bare hexagonal La2O3(0001), gain peak (mostly the rock of CH3 bonded to N; the lower in wavenumber of 2 such) in the infrared difference spectrum (after less before, reacting groups only, field normal to the surface, 20 cm-1 line width) of the step SiMe3(NMe2) → SiMe3* + NMe2*, 1.2 nm² cell by r2SCAN+rVV10 (remark: not checked against measurements; the product may have lower forms) → infrared intensity gained (per cell, as that of one line of the same height) 4.7 km/mol